1. GaP [P-6m2]: r2SCAN+rVV10 calculated direct gap E_g,dir 1.708 eV; vs experiment: GaP (F-43m): smallest direct gap = 2.9 eV (extrapolated to 0 K, photoconductivity)